[r²SCAN] B₂CaO₈Si₂ (Pnma): hole self-trapping energy = 1.09 eV, depth of the self-trapped hole's level = 2.52 eV
[r²SCAN] CsGdO₂ (P6₃/mmc): largest atomic moment = 6.87 μB, magnetisation = 0.00 T, lead of parallel spins over the best other order = -4 meV per magnetic atom
[r²SCAN+rVV10] Ag₄In₅Li₅S₂₀Tl₄Zn₂ (I4̄): bulk modulus = 50 GPa
[HSE] Be₈InTe₁₂Zn₃ (P1): calculated band gap with spin-orbit coupling = 0.92 eV, density = 5.31 g/cm³, energy above competing phases = 69 meV/atom
[r²SCAN] TaW₃ (Cmcm): formation energy = -0.08 eV/atom
[r²SCAN] Al₂LiNaO₄ (P2/m): electronic permittivity by r2SCAN = 2.84
[r²SCAN+rVV10] Al₄BaIn₂Se₈ (P422): volume = 26.7 Å³/atom
[r²SCAN] Nb3WIr2Pt6 (Pmm2): net magnetic moment = 0.00 μB/atom
[r²SCAN] Na3BaMo4O12 (Im-3), (310) surface: surface energy = 1.20 J/m2
[r²SCAN+rVV10] stannite Cu₂HgSnTe₄: shear modulus = 20 GPa, Young's modulus = 54 GPa
[r²SCAN+U] Ba₁₀CoMo₉O₄₀ (I4̄): formation energy = -2.53 eV/atom
[HSE] Mg7Co2O9 (C2/m): calculated least direct gap = 4.50 eV, density = 4.27 g/cm³, energy above competing phases = 3 meV/atom
[r²SCAN] CNTi₂ (P4/mmm), (110) slab: adsorption energy of H by r2SCAN = 0.04 eV
[r²SCAN] Ag3Sn (Amm2): density = 9.67 g/cm³, energy above competing phases = 41 meV/atom, cohesive energy = 2.93 eV/atom, states at Fermi level = 0.25 per eV per atom; vs measured: Ag3Sn (Cu3Ti type (oP8), Pmmn): density 9.93 g/cm³
[r²SCANh] Al₁₆N₂₄NbY₇ (Pm): volume = 12.2 Å³/atom
[r²SCAN] BaRhPdInSn (P4/nmm), (201) surface: surface energy = 0.85 J/m2